DFT results

Compound & System & Method & Remark & Reaction energy per molecule relative to the uncoated surface and gas-phase molecules (negative = favorable) [eV] & Bare-substrate work function [eV] \\
\hline
bare Ru(10-10) & ordered monolayer of the amine C12H27N (R-NH2 → RNH2*, R = dodecyl), 4.36 molecules per nm², 1 per cell & r2SCAN+rVV10 on rev-vdW-DF2 geometries & not checked against measurements & -2.32 & 4.85 \\